Calculated properties

compound & symmetry & system & theory & result \\
\hline
Hf$_{4}$GaPbAs$_{6}$ & I$\bar{4}$2m & - & PET-OMat-S (machine-learned potential) & minimum optical phonon frequency ω$_{min}$ at the Γ point (imaginary modes negative) 52.05 cm⁻¹ \\
lithium peroxide (LiO) & P$\bar{6}$m2 & strained +3% in shear between [0001] and [11$\bar{2}$0] & PBEsol & minimum optical phonon frequency ω$_{min}$ at the Γ point (imaginary modes negative) 220.0 cm⁻¹ \\
TiNb$_{2}$RuN$_{2}$ & Imm2 & - & PBEsol & minimum optical phonon frequency ω$_{min}$ at the Γ point (imaginary modes negative) 131.6 cm⁻¹; e-ph coupling constant 0.333; electronic mean free path ℓ at 300 K 4.008 nm \\
ilmenite-type ZnSnO3 & R-3 & +3.6% uniaxial strain along [0001], other dimensions held & PET-MAD-S 1.6 (machine-learned potential) & minimum optical phonon frequency ω$_{min}$ at the Γ point (imaginary modes negative) 101.1 cm⁻¹ \\
kotulskite (palladium monotelluride) & P6$_{3}$/mmc & -1.2% axial strain in the [1$\bar{1}$00] direction & PBEsol & minimum optical phonon frequency ω$_{min}$ at the Γ point (imaginary modes negative) 75.87 cm⁻¹ \\
VCo$_{3}$Al$_{2}$ & P4/mmm & +1.2% axial strain in the [001] direction & PBEsol & minimum optical phonon frequency ω$_{min}$ at the Γ point (imaginary modes negative) 153.2 cm⁻¹ \\
In$_{3}$Al$_{2}$P$_{2}$Sb$_{3}$ & R3m & - & PET-MAD-S 1.6 (machine-learned potential) & minimum optical phonon frequency ω$_{min}$ at the Γ point (imaginary modes negative) 27.09 cm⁻¹ \\
In$_{4}$PAsSb$_{2}$ & Amm2 & - & r²SCAN & minimum optical phonon frequency ω$_{min}$ at the Γ point (imaginary modes negative) 37.08 cm⁻¹ \\
Cd$_{4}$SSe$_{2}$Te & R3m & ε$_{biax}$ = +2% in the (10$\bar{1}$0) plane, all other strains zero & Stillinger-Weber (force field) & minimum optical phonon frequency ω$_{min}$ at the Γ point (imaginary modes negative) 43.88 cm⁻¹ \\
Sc2Ru2Al & Immm & +1.6% biaxial strain in the (001) plane & r²SCAN & minimum optical phonon frequency ω$_{min}$ at the Γ point (imaginary modes negative) 107.7 cm⁻¹ \\
HgZn3S4 & R3m & - & r²SCAN & minimum optical phonon frequency ω$_{min}$ at the Γ point (imaginary modes negative) 27.82 cm⁻¹; isotropic average of the lattice thermal conductivity tensor at 300 K 2.727 W m-1 K-1; lattice thermal conductivity perpendicular to the c axis at 300 K 3.550 W m-1 K-1; directionally averaged lattice thermal conductivity at 300 K without isotope scattering 2.822 W m-1 K-1 \\
SiGe & Cm & P = 3 GPa & GFN1-xTB (tight binding) & minimum optical phonon frequency ω$_{min}$ at the Γ point (imaginary modes negative) 72.31 cm⁻¹ \\
LaMgSi & I4$_{1}$md & - & r²SCAN & minimum optical phonon frequency ω$_{min}$ at the Γ point (imaginary modes negative) 76.91 cm⁻¹ \\
Nb$_{2}$Ru & I4/mcm & - & LDA & minimum optical phonon frequency ω$_{min}$ at the Γ point (imaginary modes negative) 83.42 cm⁻¹ \\
KScTe2 & R-3m & - & r²SCAN & minimum optical phonon frequency ω$_{min}$ at the Γ point (imaginary modes negative) 92.51 cm⁻¹; mean electronic dielectric constant ε$_{∞}$ 7.033; n$_{avg}$ (long-wavelength limit, mean over directions) 2.652 \\
TiTaAl & P6$_{3}$/mmc & - & PBEsol & minimum optical phonon frequency ω$_{min}$ at the Γ point (imaginary modes negative) 117.8 cm⁻¹; ρ$_{ab}$ (phonon-limited, 300 K) 31.78 μΩ·cm; phonon resistivity ρ$_{ph}$ parallel to c at T = 300 K 22.48 μΩ·cm; e-ph coupling constant 0.209; electronic mean free path ℓ at 300 K 8.747 nm \\
SnCN2 & P63/mmc & - & PBEsol & minimum optical phonon frequency ω$_{min}$ at the Γ point (imaginary modes negative) -30.97 cm⁻¹ \\
AlB$_{5}$P$_{5}$As & Pm & uniaxial [010] strain of +2%, laterally clamped & PET-OMat-S (machine-learned potential) & minimum optical phonon frequency ω$_{min}$ at the Γ point (imaginary modes negative) 86.81 cm⁻¹ \\
Ta$_{3}$Pd & Cmmm & - & HSEsol & minimum optical phonon frequency ω$_{min}$ at the Γ point (imaginary modes negative) 58.55 cm⁻¹ \\
Ta$_{2}$GaC & R$\bar{3}$m & - & PBEsol & minimum optical phonon frequency ω$_{min}$ at the Γ point (imaginary modes negative) 111.2 cm⁻¹; ρ$_{ab}$ (phonon-limited, 300 K) 23.26 μΩ·cm; phonon resistivity ρ$_{ph}$ parallel to c at T = 300 K 26.65 μΩ·cm; e-ph coupling constant 0.599; electronic mean free path ℓ at 300 K 5.150 nm \\
BeZn$_{4}$S$_{4}$Te & R3m & - & r²SCAN & minimum optical phonon frequency ω$_{min}$ at the Γ point (imaginary modes negative) 39.01 cm⁻¹ \\
Mg$_{3}$O$_{2}$Se & Immm & - & r²SCAN & minimum optical phonon frequency ω$_{min}$ at the Γ point (imaginary modes negative) -202.7 cm⁻¹; mean electronic dielectric constant ε$_{∞}$ 4.137; n$_{avg}$ (long-wavelength limit, mean over directions) 2.034 \\
Cr$_{3}$WSb$_{8}$ & P422 & (110) biaxial strain, ε = -2.4% & PET-OMat-S (machine-learned potential) & minimum optical phonon frequency ω$_{min}$ at the Γ point (imaginary modes negative) 62.19 cm⁻¹ \\
VZn$_{2}$Al & P4/mmm & cell parameters taken from NbZn$_{2}$Al & HSE06 & minimum optical phonon frequency ω$_{min}$ at the Γ point (imaginary modes negative) 138.2 cm⁻¹ \\
Zr3CN2 & Immm & - & PBEsol & minimum optical phonon frequency ω$_{min}$ at the Γ point (imaginary modes negative) 187.2 cm⁻¹; e-ph coupling constant 0.522; electronic mean free path ℓ at 300 K 7.816 nm \\
GeSnS$_{3}$Te & P3m1 & (0001) biaxial strain, ε = -1% & r2SCAN+D3(BJ) & minimum optical phonon frequency ω$_{min}$ at the Γ point (imaginary modes negative) 25.49 cm⁻¹ \\
K$_{2}$Li$_{4}$PSb & Pmm2 & - & HISS+SOC & minimum optical phonon frequency ω$_{min}$ at the Γ point (imaginary modes negative) 60.67 cm⁻¹ \\
RbSnSb & R3m & - & PET-MAD-S 1.6 (machine-learned potential) & minimum optical phonon frequency ω$_{min}$ at the Γ point (imaginary modes negative) 68.70 cm⁻¹; isotropic average of the lattice thermal conductivity tensor at 300 K 3.149 W m-1 K-1; lattice thermal conductivity perpendicular to the c axis at 300 K 3.620 W m-1 K-1; κ$_{L}$,c(300 K) 2.208 W m-1 K-1; directionally averaged lattice thermal conductivity at 300 K without isotope scattering 3.205 W m-1 K-1 \\
Sr$_{2}$MgSb$_{2}$ & Cmc2$_{1}$ & -0.8% axial strain in the [001] direction & PET-MAD-S 1.6 (machine-learned potential) & minimum optical phonon frequency ω$_{min}$ at the Γ point (imaginary modes negative) 61.20 cm⁻¹ \\
Ir$_{5}$Pt & Cmmm & (001) biaxial strain, ε = -1% & PBEsol & minimum optical phonon frequency ω$_{min}$ at the Γ point (imaginary modes negative) 115.0 cm⁻¹ \\
MoSiGe & P3$_{2}$12 & - & HSE06 & minimum optical phonon frequency ω$_{min}$ at the Γ point (imaginary modes negative) 158.1 cm⁻¹ \\
FrK$_{3}$I$_{4}$ & Cmmm & - & HSE06 & minimum optical phonon frequency ω$_{min}$ at the Γ point (imaginary modes negative) 25.13 cm⁻¹ \\